Within rVV10, C20H10N2 (space group P-1) (at 2 GPa) (remark: doubtful) is found to have a hole conductivity effective mass (directional harmonic mean) of 2.577 m_e.
InBN₂ (space group P3m1, no. 156) (fixed GaBN₂ cell) was studied in rMS-RPBEl, where its hole conductivity effective mass (directional harmonic mean) equals 0.614 m_e.
LuGaF6 (space group R-3) was studied in DFT (PBEsol) (remark: doubtful: two programs disagree under PBEsol), where its hole conductivity effective mass (directional harmonic mean) equals 4.831 m_e and its isotropic Poisson ratio (VRH) equals -0.117.
Be₂Zn₃S₅ (space group R3m, no. 160) was studied in DFT (PBEsol), where its hole conductivity effective mass (directional harmonic mean) equals 0.483 m_e.
C₉H₈ClNO₃ (space group P1̄, no. 2) (under 3 GPa) was studied in mBJ (remark: doubtful), where its hole conductivity effective mass (directional harmonic mean) equals 5.385 m_e.
C₁₂H₁₆NiO₂Se₈ (space group P1̄, no. 2) was studied in r2SCAN+D3(BJ) (remark: doubtful), where its hole conductivity effective mass (directional harmonic mean) equals 2.002 m_e.
Ga₂Al₅P₇ (space group R3m, no. 160) was studied in DFT (PBEsol), where its hole conductivity effective mass (directional harmonic mean) equals 0.344 m_e.
Within vdW-DF-C09, C₁₀H₈Br₂Cl₂N₂Pd (space group P1̄, no. 2) (under 1 GPa) (remark: doubtful) is found to have a hole conductivity effective mass (directional harmonic mean) of 3.567 m_e.
Within DFT (LDA), Ba2InGaO5 (space group Cm) (+0.5% biaxial strain in the (001) plane) is found to have a hole conductivity effective mass (directional harmonic mean) of 3.412 m_e.
2H delafossite YCuO₂ (under biaxial strain of +1.2% in the (101̄0) plane) was studied in DFT (LDA) (remark: doubtful), where its hole conductivity effective mass (directional harmonic mean) equals 1.635 m_e.
Within DFT (r2SCAN), ordered Hg₀.₂₅Zn₀.₇₅S (space group P3m1, no. 156) (under biaxial strain of +1% in the (0001) plane) is found to have a hole conductivity effective mass (directional harmonic mean) of 0.485 m_e, a strain energy of 1.665 meV per atom and an average in-plane stress (tensile positive) of 1.252 GPa.
Y₃In₂N₅ (space group Immm, no. 71) was studied in rSCAN (remark: doubtful), where its hole conductivity effective mass (directional harmonic mean) equals 0.494 m_e.
Within MS2, MgZrO₃ (magnesium zirconium trioxide) (space group P4mm, no. 99) (fixed MgTiO₃ cell) (remark: doubtful) is found to have a hole conductivity effective mass (directional harmonic mean) of 1.332 m_e.
LiBaAgHfS₄ (space group P4̄2c, no. 112) was studied in DFT (LDA), where its hole conductivity effective mass (directional harmonic mean) equals 0.723 m_e.
BaMgBiTaO₆ (space group F4̄3m, no. 216) was studied in DFT (r2SCAN) (remark: doubtful), where its hole conductivity effective mass (directional harmonic mean) equals 1.538 m_e.
Y4SiO8 (space group C2/m) (at 6 GPa) was studied in DFT (r2SCAN) (remark: doubtful), where its hole conductivity effective mass (directional harmonic mean) equals 3.709 m_e.
Within BEEF-vdW, CaSn₂Te₃ (space group P3̄m1, no. 164) (under biaxial strain of +2% in the (0001) plane) is found to have a hole conductivity effective mass (directional harmonic mean) of 0.169 m_e, a strain energy of 4.690 meV per atom and an average in-plane stress (tensile positive) of 1.077 GPa.
ordered Zr₀.₂₅Ti₀.₇₅O₂ (space group Pm, no. 6) (+2.4% [010] uniaxial strain) was studied in r2SCAN+rVV10, where its hole conductivity effective mass (directional harmonic mean) equals 1.496 m_e.
Within DFT (r2SCAN), willemite-II trisilicon tetranitride (remark: doubtful) is found to have a hole conductivity effective mass (directional harmonic mean) of 1.325 m_e.
RbHgTlCl₆ (space group P312, no. 149) (fixed CsHgTlCl₆ cell) was studied in TASK (remark: doubtful), where its hole conductivity effective mass (directional harmonic mean) equals 6.317 m_e.
Within r2SCAN+SOC, HfFe₂Ge (space group Fm3̄m, no. 225) is found to have a hole conductivity effective mass (directional harmonic mean) of 0.294 m_e.
MgSc2SnO6 (space group R3) was studied in MS-B86bl (remark: doubtful), where its hole conductivity effective mass (directional harmonic mean) equals 1.619 m_e.
Within DFT (r2SCAN), LiTaOsSn (space group F4̄3m, no. 216) is found to have a hole conductivity effective mass (directional harmonic mean) of 0.491 m_e, a Voigt–Reuss–Hill shear modulus of 87.18 GPa, an E_VRH of 226.3 GPa, a C11 of 265.7 GPa and a C12 of 146.9 GPa.
CsLaCdCl₆ (space group P312, no. 149) was studied in DFT (PBEsol) (remark: doubtful), where its hole conductivity effective mass (directional harmonic mean) equals 5.390 m_e.
Within hybrid DFT (HSE06), RbLiSiF₆ (space group P312, no. 149) (remark: doubtful) is found to have a hole conductivity effective mass (directional harmonic mean) of 8.124 m_e.
Within DFT (PBEsol), SrCaMgPAs (space group Cmc2₁, no. 36) (under biaxial strain of +3.6% in the (100) plane) is found to have a hole conductivity effective mass (directional harmonic mean) of 0.375 m_e, a strain energy of 16.02 meV per atom and an average in-plane stress (tensile positive) of 2.788 GPa.
MgLi2SiS2Se2 (space group C2) was studied in DFT (PBEsol), where its hole conductivity effective mass (directional harmonic mean) equals 1.335 m_e, its Voigt–Reuss–Hill shear modulus equals 16.45 GPa, its E_VRH equals 43.63 GPa, its isotropic Poisson ratio (VRH) equals 0.326 and its longitudinal wave velocity of the polycrystalline aggregate equals 4.766 km s⁻¹.
MgPb₂Hg₂Te₅ (space group Imm2, no. 44) was studied in AK13, where its hole conductivity effective mass (directional harmonic mean) equals 0.739 m_e.
GeSe₂ (germanium(IV) selenide) (space group I4̄2d, no. 122) (under 6 GPa) was studied in DFT (LDA), where its hole conductivity effective mass (directional harmonic mean) equals 0.245 m_e.
Mg₇S₅Se₂ (space group R3̄m, no. 166) (-2.4% (0001) biaxial strain, out-of-plane dimension fixed) was studied in DFT (PBEsol), where its hole conductivity effective mass (directional harmonic mean) equals 0.489 m_e, its strain energy equals 12.76 meV per atom and its average in-plane stress (tensile positive) equals -4.906 GPa.
C₃₀H₁₈ (space group C2/c, no. 15) (under 2 GPa) was studied in rVV10, where its hole conductivity effective mass (directional harmonic mean) equals 1.259 m_e.
H₄MnAs₃NS₆ (space group R3, no. 146) (under biaxial strain of +0.75% in the (0001) plane) was studied in hybrid DFT (HSE06) (remark: doubtful), where its hole conductivity effective mass (directional harmonic mean) equals 2.536 m_e.